{"formula": "CrFe3", "sg": "R-3m", "xc": "MACE-MPA-0 (machine-learned potential)", "Voigt–Reuss–Hill shear modulus [GPa]": 83.20, "Young's modulus E in the Hill approximation [GPa]": 213.3, "C11 [GPa]": 300.7, "C12 [GPa]": 105.1, "C13 [GPa]": 84.33, "C33 [GPa]": 320.0}
{"formula": "Zr2MoGe2", "sg": "P4/mbm", "case": "on the lattice of Ti2MoGe2", "xc": "PET-OMAD-S (machine-learned potential)", "Voigt–Reuss–Hill shear modulus [GPa]": 150.9, "Young's modulus E in the Hill approximation [GPa]": 382.7, "C11 [GPa]": 445.0, "C12 [GPa]": 193.9, "C13 [GPa]": 200.5, "C33 [GPa]": 401.0}
{"formula": "Zn2SrK2Se3S", "sg": "P-1", "xc": "SevenNet-0 (machine-learned potential)", "Voigt–Reuss–Hill shear modulus [GPa]": 9.88, "Young's modulus E in the Hill approximation [GPa]": 25.97, "maximum phonon frequency at Γ (simulation cell) [cm-1]": 285.5, "energy difference ΔE with respect to the Cm ordered configuration [meV per atom]": -7.779, "isotropic Poisson ratio (VRH)": 0.315, "longitudinal acoustic velocity (polycrystalline average) [km s⁻¹]": 3.160}
{"formula": "La2PdPtGe2N2", "sg": "P-4m2", "xc": "PET-OMat-S (machine-learned potential)", "Voigt–Reuss–Hill shear modulus [GPa]": 41.69, "Young's modulus E in the Hill approximation [GPa]": 112.2, "C11 [GPa]": 132.6, "C12 [GPa]": 102.6, "C13 [GPa]": 107.6, "C33 [GPa]": 231.7}
{"formula": "CdHgSeTe", "sg": "P-4m2", "xc": "PET-OMat-S (machine-learned potential)", "Voigt–Reuss–Hill shear modulus [GPa]": 14.24, "Young's modulus E in the Hill approximation [GPa]": 37.97, "C11 [GPa]": 62.75, "C12 [GPa]": 19.74, "C13 [GPa]": 32.07, "C33 [GPa]": 47.38}
{"formula": "CoIrScGe", "sg": "F-43m", "case": "on the lattice of ScIrCoSn", "xc": "PET-OMat-S (machine-learned potential)", "Voigt–Reuss–Hill shear modulus [GPa]": 29.07, "Young's modulus E in the Hill approximation [GPa]": 80.68, "C11 [GPa]": 157.1, "C12 [GPa]": 101.5, "C44 [GPa]": 29.96, "isotropic Poisson ratio (VRH)": 0.388}
{"formula": "Pt3Ta2", "sg": "Cmcm", "xc": "PET-MAD-S 1.6 (machine-learned potential)", "Voigt–Reuss–Hill shear modulus [GPa]": 90.27, "Young's modulus E in the Hill approximation [GPa]": 234.3, "isotropic Poisson ratio (VRH)": 0.298, "longitudinal acoustic velocity (polycrystalline average) [km s⁻¹]": 4.031, "aggregate shear-wave velocity VS [km s⁻¹]": 2.163, "ΘD (elastic) [K]": 283.6}
{"formula": "Al3AuIn3Ge2", "sg": "P-62m", "xc": "MACE-MPA-0 (machine-learned potential)", "Voigt–Reuss–Hill shear modulus [GPa]": 10.74, "Young's modulus E in the Hill approximation [GPa]": 30.33, "C11 [GPa]": 74.47, "C12 [GPa]": 56.36, "C13 [GPa]": 47.12, "C33 [GPa]": 68.81}
{"formula": "Co4EuP3", "sg": "P4/mmm", "xc": "SevenNet-0 (machine-learned potential)", "Voigt–Reuss–Hill shear modulus [GPa]": 38.35, "Young's modulus E in the Hill approximation [GPa]": 103.0, "C11 [GPa]": 207.7, "C12 [GPa]": 72.08, "C13 [GPa]": 76.61, "C33 [GPa]": 137.0}
{"formula": "In2Ga4AlP7", "sg": "R3m", "xc": "PET-OMAD-S (machine-learned potential)", "Voigt–Reuss–Hill shear modulus [GPa]": 37.39, "Young's modulus E in the Hill approximation [GPa]": 95.88, "C11 [GPa]": 129.2, "C12 [GPa]": 47.85, "C13 [GPa]": 40.23, "C33 [GPa]": 145.8}
{"formula": "Hg3STe2", "sg": "Imm2", "case": "on the lattice of Cd3STe2", "xc": "DFT-r2SCAN", "Voigt–Reuss–Hill shear modulus [GPa]": 13.49, "Young's modulus E in the Hill approximation [GPa]": 37.02, "isotropic Poisson ratio (VRH)": 0.373, "longitudinal acoustic velocity (polycrystalline average) [km s⁻¹]": 2.923, "aggregate shear-wave velocity VS [km s⁻¹]": 1.317, "ΘD (elastic) [K]": 139.8}
{"formula": "NiPt2Ru3", "sg": "C2/m", "xc": "MACE-MPA-0 (machine-learned potential)", "Voigt–Reuss–Hill shear modulus [GPa]": 138.3, "Young's modulus E in the Hill approximation [GPa]": 355.2, "isotropic Poisson ratio (VRH)": 0.285, "longitudinal acoustic velocity (polycrystalline average) [km s⁻¹]": 5.570, "aggregate shear-wave velocity VS [km s⁻¹]": 3.056, "ΘD (elastic) [K]": 420.3}
{"formula": "Ir6CrTi", "sg": "P4/mmm", "xc": "DFT-PBEsol", "Voigt–Reuss–Hill shear modulus [GPa]": 219.9, "Young's modulus E in the Hill approximation [GPa]": 542.6, "C11 [GPa]": 660.1, "C12 [GPa]": 121.8, "C13 [GPa]": 235.3, "C33 [GPa]": 550.1}
{"formula": "KHCl2", "sg": "R-3m", "case": "on the lattice of KHBr2", "xc": "PET-OMat-S+D3(BJ) (machine-learned potential)", "Voigt–Reuss–Hill shear modulus [GPa]": 2.79, "Young's modulus E in the Hill approximation [GPa]": 6.96, "C11 [GPa]": 7.15, "C12 [GPa]": 2.35, "C13 [GPa]": 2.03, "C33 [GPa]": 16.21}
{"formula": "LuLaSe3", "sg": "Pnma", "xc": "MACE-MPA-0+D3(BJ) (machine-learned potential)", "Voigt–Reuss–Hill shear modulus [GPa]": 27.92, "Young's modulus E in the Hill approximation [GPa]": 72.72, "isotropic Poisson ratio (VRH)": 0.302, "longitudinal acoustic velocity (polycrystalline average) [km s⁻¹]": 3.773, "aggregate shear-wave velocity VS [km s⁻¹]": 2.008, "ΘD (elastic) [K]": 224.3}
{"formula": "Sr2CoCuP2", "sg": "P-6m2", "xc": "PET-OMat-S (machine-learned potential)", "Voigt–Reuss–Hill shear modulus [GPa]": 42.66, "Young's modulus E in the Hill approximation [GPa]": 105.3, "C11 [GPa]": 138.9, "C12 [GPa]": 43.40, "C13 [GPa]": 32.53, "C33 [GPa]": 106.0}
{"formula": "Zn4S2SeTe", "sg": "Aem2", "xc": "Stillinger-Weber (force field)", "Voigt–Reuss–Hill shear modulus [GPa]": 35.44, "Young's modulus E in the Hill approximation [GPa]": 93.44, "maximum phonon frequency at Γ (simulation cell) [cm-1]": 440.1, "energy difference ΔE with respect to the I-42m ordered configuration [meV per atom]": -2.724, "isotropic Poisson ratio (VRH)": 0.318, "longitudinal acoustic velocity (polycrystalline average) [km s⁻¹]": 5.247}
{"formula": "Al3InN3P", "sg": "Cm", "xc": "PET-OMat-S (machine-learned potential)", "Voigt–Reuss–Hill shear modulus [GPa]": 48.30, "Young's modulus E in the Hill approximation [GPa]": 124.8, "isotropic Poisson ratio (VRH)": 0.291, "longitudinal acoustic velocity (polycrystalline average) [km s⁻¹]": 6.712, "aggregate shear-wave velocity VS [km s⁻¹]": 3.641, "ΘD (elastic) [K]": 487.1}
{"formula": "AgEuTeF", "sg": "P4/nmm", "xc": "DFT-r2SCAN", "Voigt–Reuss–Hill shear modulus [GPa]": 23.61, "Young's modulus E in the Hill approximation [GPa]": 61.85, "C11 [GPa]": 95.01, "C12 [GPa]": 33.23, "C13 [GPa]": 42.65, "C33 [GPa]": 65.18}
{"formula": "AlGaBSb3", "sg": "Cm", "xc": "SevenNet-0 (machine-learned potential)", "Voigt–Reuss–Hill shear modulus [GPa]": 17.87, "Young's modulus E in the Hill approximation [GPa]": 48.39, "isotropic Poisson ratio (VRH)": 0.354, "estimated Vickers hardness (empirical correlation) [GPa]": 2.699, "longitudinal acoustic velocity (polycrystalline average) [km s⁻¹]": 3.899, "aggregate shear-wave velocity VS [km s⁻¹]": 1.855}
{"formula": "Al2Zn2S2Se3", "sg": "P-3m1", "xc": "rev-vdW-DF2", "Voigt–Reuss–Hill shear modulus [GPa]": 22.49, "Young's modulus E in the Hill approximation [GPa]": 57.28, "C11 [GPa]": 104.2, "C12 [GPa]": 37.84, "C13 [GPa]": 15.40}
{"formula": "BiBaPO6", "sg": "P312", "xc": "DFT-r2SCAN", "Voigt–Reuss–Hill shear modulus [GPa]": 42.59, "Young's modulus E in the Hill approximation [GPa]": 112.4, "C11 [GPa]": 215.9, "C12 [GPa]": 114.2, "C13 [GPa]": 52.22}
{"formula": "C4HAs5", "sg": "P2_1/c", "xc": "PET-OMAD-S+D3(BJ) (machine-learned potential)", "Voigt–Reuss–Hill shear modulus [GPa]": 32.47, "Young's modulus E in the Hill approximation [GPa]": 75.56, "isotropic Poisson ratio (VRH)": 0.163}
{"formula": "TiLi2I6", "sg": "P-31m", "xc": "PET-OMAD-S+D3(BJ) (machine-learned potential)", "Voigt–Reuss–Hill shear modulus [GPa]": 14.34, "Young's modulus E in the Hill approximation [GPa]": 35.69, "C11 [GPa]": 47.06, "C12 [GPa]": 15.25, "C13 [GPa]": 10.34, "C33 [GPa]": 44.02}
{"formula": "Ga2Sc2YN5", "sg": "R3m", "xc": "PET-OMAD-S (machine-learned potential)", "Voigt–Reuss–Hill shear modulus [GPa]": 79.48, "Young's modulus E in the Hill approximation [GPa]": 209.8, "C11 [GPa]": 362.0, "C12 [GPa]": 135.2, "C13 [GPa]": 93.89, "C33 [GPa]": 377.5}
{"formula": "Sc2IrCu", "sg": "Fm-3m", "xc": "PET-OMAD-S (machine-learned potential)", "Voigt–Reuss–Hill shear modulus [GPa]": 48.19, "Young's modulus E in the Hill approximation [GPa]": 128.6, "C11 [GPa]": 170.2, "C12 [GPa]": 108.7, "C44 [GPa]": 65.12, "isotropic Poisson ratio (VRH)": 0.334}
{"formula": "La2Pd4As3Sb", "sg": "P-4m2", "xc": "PET-OMat-S (machine-learned potential)", "Voigt–Reuss–Hill shear modulus [GPa]": 25.76, "Young's modulus E in the Hill approximation [GPa]": 71.23, "C11 [GPa]": 127.8, "C12 [GPa]": 75.75, "C13 [GPa]": 94.47, "C33 [GPa]": 131.6}
{"formula": "La4GeTeSe2", "sg": "I4/mmm", "xc": "SevenNet-0 (machine-learned potential)", "Voigt–Reuss–Hill shear modulus [GPa]": 18.40, "Young's modulus E in the Hill approximation [GPa]": 50.03, "C11 [GPa]": 123.6, "C12 [GPa]": 24.03, "C13 [GPa]": 26.41, "C33 [GPa]": 133.0}
{"formula": "FeCuBa2O3S", "sg": "P4/nmm", "xc": "MACE-MPA-0 (machine-learned potential)", "Voigt–Reuss–Hill shear modulus [GPa]": 40.85, "Young's modulus E in the Hill approximation [GPa]": 105.4, "C11 [GPa]": 129.9, "C12 [GPa]": 73.16, "C13 [GPa]": 55.23, "C33 [GPa]": 126.7}
{"formula": "ZnBr3", "sg": "C2", "case": "on the lattice of CdBr3", "xc": "PET-OMat-S (machine-learned potential)", "remark": "doubtful: it relaxed to a cell whose proportions differ from the given one's by over 8%", "Voigt–Reuss–Hill shear modulus [GPa]": 2.35, "Young's modulus E in the Hill approximation [GPa]": 5.10, "isotropic Poisson ratio (VRH)": 0.084, "longitudinal acoustic velocity (polycrystalline average) [km s⁻¹]": 1.333, "aggregate shear-wave velocity VS [km s⁻¹]": 0.898, "ΘD (elastic) [K]": 83.05}
{"formula": "TlMg7", "sg": "P-6m2", "xc": "MACE-MPA-0 (machine-learned potential)", "Voigt–Reuss–Hill shear modulus [GPa]": 15.70, "Young's modulus E in the Hill approximation [GPa]": 40.93, "C11 [GPa]": 55.20, "C12 [GPa]": 25.28, "C13 [GPa]": 22.39, "C33 [GPa]": 61.30}
{"formula": "MnNb15", "sg": "Cmmm", "xc": "MACE-MPA-0 (machine-learned potential)", "Voigt–Reuss–Hill shear modulus [GPa]": 22.64, "Young's modulus E in the Hill approximation [GPa]": 64.95, "isotropic Poisson ratio (VRH)": 0.435, "longitudinal acoustic velocity (polycrystalline average) [km s⁻¹]": 4.816, "aggregate shear-wave velocity VS [km s⁻¹]": 1.638, "ΘD (elastic) [K]": 212.4}